Simulation summary

## half-Heusler AsNaZn
r2SCAN+rVV10 results
net magnetic moment μ: 0.00 μ_B/atom

## Ni₄SrTh₃ (Pmmn)
r2SCAN+rVV10 results
largest local moment: 0.06 μB
saturation magnetic polarisation Js: 0.01 T
absolute value of the spin polarization at EF: 1 %
E(lowest non-FM order) − E(FM): 1 meV per magnetic atom

## Tm5Pd2Sb (I4/mcm), interstitial H
r²SCAN results
remark: 4f moments left out
Eb of one added H atom: 1.06 eV
lattice volume expansion due to a single hydrogen interstitial: 1.3 Å^3
net spin moment change of the simulation cell after inserting one hydrogen atom: 0.00 μB

## BeEu₂F₂Si(0001) surface (R3m)
r²SCAN results
surface formation energy: 0.41 J/m²